Computed values

According to vdW-DF3-opt2, AuGaHf4 (I422) has a density of states within about 0.2 eV of the Fermi level of 1.157 states/eV per atom.

According to LDA, CInTiV (P-6m2) has a density of states within about 0.2 eV of the Fermi level of 0.651 states/eV per atom.

At the PBEsol level, Y2Sc2InN5 (R3m) shows a volume of 13 Å³ per atom.

According to OFR2, Mo3Se4Te4W (P3m1) (+3.38% [1-100]/[11-20] shear strain) has a calculated band gap of 0.3 eV.

According to r2SCAN, Hg3SSe2 (P3m1) (under uniaxial strain of -2.4% in the [11-20] direction, other dimensions fixed) has an energy relative to the unstrained cell of 3.587 meV/atom and a uniaxial stress, positive in tension of -1.717 GPa.

At the PET-OMAD-S (machine-learned potential) level, SiSn (Pmma) shows an elastic Debye temperature of 260.9 K.

At the RPA@r2SCAN level, KInCl4 (I-4) shows a formation energy of -1.6 eV per atom.

At the PBEsol+D3(BJ) level, AsCdPPb (I212121) shows a formation energy of 0.2 eV per atom.

According to r2SCAN, Hf2MoNi (P4/mmm) (remark: doubtful: differences from other cells or methods may come from unequal k-meshes, smearings or other settings) has a lowest optical phonon at the zone centre (negative if imaginary) of 72.86 cm⁻¹.

At the PET-OMat-S (machine-learned potential) level, AlAsGaN (Cc) shows a bulk modulus of 103 GPa.

According to r2SCAN+rVV10, SnSO (P21212) (on the lattice of PbSO) has a density of states within about 0.4 eV of the Fermi level of 0.062 states/eV per atom.

According to CAM-B3LYP, Mg7Se2Te5 (R3m) (remark: doubtful: the k-mesh, or the interpolation on it, may be too coarse) has a calculated smallest direct gap of 7.751 eV.

At the PBE0+SOC level, Y4ScAlN6 (C2/m) (remark: doubtful: the cell and its end members may not have kept one structure) shows an energy of mixing from Y2ScN3 and Y2AlN3 in the Immm structure of 16.76 meV/atom.

At the r2SCAN level, AlIn3Se6 (R3) (+1.5% biaxial strain parallel to (0001), zero out-of-plane strain) (remark: doubtful: the gap is so narrow that the bands may be crossed or inverted) shows a calculated smallest direct gap of 0.214 eV.

At the LAK level, HgTi (Pmma) (at the lattice parameters of TiAu) shows a density of states within about 0.2 eV of the Fermi level of 1.002 states/eV per atom and a mean Fermi velocity of 2.480 10⁵ m/s.

At the HSEsol+SOC level, As2C2MoTi3 (P3m1) shows a calculated band gap of 0.0 eV.